DFT results

Ac$_2$YK$_3$O$_6$ (C2/m)
functional: DFT (r2SCAN)
Y–O nearest-neighbor distance: 2.33 Å
Ac–O nearest-neighbor distance: 2.53 Å
K–O nearest-neighbor distance: 2.78 Å

Al$_4$Ga$_3$CuSr$_2$ (P$\bar{4}$m2)
functional: DFT (r2SCAN)
Cu–Al nearest-neighbor distance: 2.55 Å
Ga–Al nearest-neighbor distance: 2.55 Å
Sr–Ga nearest-neighbor distance: 3.31 Å

In$_2$Ag$_3$La (Cmmm)
functional: DFT (r2SCAN)
closest Ag–Ag contact distance: 2.83 Å
Ag–In nearest-neighbor distance: 2.86 Å
La–Ag nearest-neighbor distance: 3.33 Å

NiPd7Cu4 (P-1)
functional: DFT (r2SCAN)
Ni–Pd nearest-neighbor distance: 2.60 Å
Pd–Cu nearest-neighbor distance: 2.60 Å

NaAsF6 (Fm-3m)
functional: DFT (r2SCAN)
As–F nearest-neighbor distance: 1.74 Å
Na–F nearest-neighbor distance: 2.27 Å

C$_6$H$_6$N$_4$O$_4$ (P$\bar{1}$)
functional: r2SCAN+rVV10
H–N nearest-neighbor distance: 1.01 Å
C–H nearest-neighbor distance: 1.08 Å
O–N nearest-neighbor distance: 1.24 Å
C–N nearest-neighbor distance: 1.33 Å

Fe$_3$V$_2$Ge (P6$_3$/mmc)
functional: DFT (r2SCAN)
closest Fe–Fe contact distance: 2.30 Å
Fe–Ge nearest-neighbor distance: 2.44 Å
V–Ge nearest-neighbor distance: 2.79 Å

Y3Rh2IrZn3 (P-62m)
functional: DFT (r2SCAN)
Ir–Zn nearest-neighbor distance: 2.61 Å
Rh–Zn nearest-neighbor distance: 2.73 Å
Y–Ir nearest-neighbor distance: 2.88 Å

Mo$_5$Nb$_5$Si$_6$ (Cm)
functional: DFT (r2SCAN)
closest Si–Si contact distance: 2.49 Å
closest Nb–Nb contact distance: 2.50 Å
Mo–Si nearest-neighbor distance: 2.54 Å
Nb–Si nearest-neighbor distance: 2.57 Å

NiH$_2$F$_6$ (C2/c)
functional: r2SCAN+U
H–F nearest-neighbor distance: 1.01 Å
closest F–F contact distance: 1.40 Å
Ni–F nearest-neighbor distance: 2.00 Å

SrAg4Sb2 (R-3m)
functional: DFT (r2SCAN)
Ag–Sb nearest-neighbor distance: 2.81 Å
Sr–Sb nearest-neighbor distance: 3.39 Å

C$_5$H$_5$N$_3$O (P2$_1$/c)
functional: r2SCAN+rVV10
H–N nearest-neighbor distance: 1.02 Å
C–H nearest-neighbor distance: 1.08 Å
C–O nearest-neighbor distance: 1.24 Å
C–N nearest-neighbor distance: 1.33 Å